## ZnNi2ScY(010) slab (space group Imm2), 10.4 Å slab
DFT (LDA) results
E_vac − EF: 3.98 eV

## Cu3Ni(11-20) slab (space group P-6m2), 5.0 Å slab
DFT-HSE06 results
remark: doubtful
E_vac − EF: 4.27 eV

## AlCuCr(001) slab (space group P4/nmm), 8.4 Å slab
DFT-PBEsol results
E_vac − EF: 4.86 eV

## V2Ti2HfN5(110) slab (space group I4/mmm), 8.5 Å slab
DFT-r2SCAN results
E_vac − EF: 2.77 eV

## AgSrGe3(100) slab (space group I4mm), 6.8 Å slab
DFT-r2SCAN results
E_vac − EF: 3.89 eV

## Nb3Rh (space group Fm-3m), (110) surface, 4.5 Å film
HISS+SOC results
E_vac − EF: 4.31 eV

## RhMg2Si(11-20) slab (space group P6_3/mmc), 10.4 Å slab
HSE03 results
E_vac − EF: 4.25 eV

## Mn8N, (111) film, about 8 Å thick
DFT-r2SCAN results
remark: doubtful: the cell isn't fully relaxed
E_vac − EF: 4.44 eV

## InAgAu2Sb(11-20) slab (space group P3m1), 6.4 Å slab
MS-PBEl results
E_vac − EF: 4.45 eV

## Ga2VZr6, (10-10) surface slab, around 13 Å in thickness, indices relative to the ordered structure's axes
HISS results
E_vac − EF: 3.63 eV

## Sc3Sb2Te, (010) surface slab, ~12 Å thick ({110} of the parent cubic lattice), outermost Sb replaced by Bi
HSE03 results
E_vac − EF: 3.93 eV

## InAu2Lu2(100) slab (space group P4/mbm), 3.9 Å slab
rMS-RPBEl results
E_vac − EF: 3.57 eV

## GaCuPdLa(11-20) slab (space group R3m), 8.7 Å slab
DFT-HSE06 results
E_vac − EF: 3.70 eV

## Fe2Ru2V3, (0001) surface slab, roughly 12 angstroms thick, using the ordered phase's crystallographic axes, outermost iron atoms replaced by copper
DFT-r2SCAN results
remark: doubtful: the cells may be in different spin or electronic states, so their differences needn't come from the stated change
E_vac − EF: 4.43 eV

## InPtSr(10-10) slab (space group P-62m), 6.6 Å slab
DFT-HSE06 results
E_vac − EF: 2.64 eV

## Ag3Cu (space group P63/mmc), (10-10) surface, 9.7 Å film
SG4 results
E_vac − EF: 4.31 eV